Computed values

| Formula | Space group | Method | Theoretical G₀W₀ quasiparticle gap (excitonic effects neglected) [eV] |
|---|---|---|---|
| orthorhombic perovskite lanthanum scandate | - | G0W0 from r2SCAN, before the exciton | 6.99 |
| TaBO4 | I41/amd | G0W0 from r2SCAN, before the exciton | 5.63 |
| aluminum antimonate | P-42<sub>1</sub>m, no. 113 | G0W0 from r2SCAN, before the exciton | 4.60 |
| breyite (calcium metasilicate) | - | G0W0 from r2SCAN, before the exciton | 7.99 |
| SrPbSeS | P4/mmm, no. 123 | G0W0 from r2SCAN, before the exciton | 1.57 |
| TiSnO<sub>4</sub> | P2/c, no. 13 | G0W0 from r2SCAN, before the exciton | 4.64 |
| AgMg<sub>2</sub>GaSe<sub>4</sub> | Pmn2<sub>1</sub>, no. 31 | G0W0 from r2SCAN, before the exciton | 3.03 |
| rock-salt barium oxide | - | G0W0 from r2SCAN, before the exciton | 3.85 |
| Ga5O6N | C2/m | G0W0 from r2SCAN, before the exciton | 4.28 |
| Sr<sub>2</sub>Si<sub>3</sub>O<sub>8</sub> | P2<sub>1</sub>/c, no. 14 | G0W0 from r2SCAN, before the exciton | 7.76 |
| Ag<sub>4</sub>BeAl<sub>2</sub>Si<sub>3</sub>O<sub>12</sub> | P-42c, no. 112 | G0W0 from r2SCAN, before the exciton | 4.93 |
| alpha-PbO2-type SnO2 | Pbcn | G0W0 from r2SCAN, before the exciton | 3.70 |
| scheelite-type hafnium germanate | - | G0W0 from r2SCAN, before the exciton | 6.90 |
| Sc<sub>2</sub>IF<sub>5</sub> | Cmmm, no. 65 | G0W0 from r2SCAN, before the exciton | 5.48 |
| Na3Li(C2O4)2 | P-1 | G0W0 from r2SCAN, before the exciton | 7.23 |
| zinc-blende boron phosphide | - | G0W0 from r2SCAN, before the exciton | 2.15 |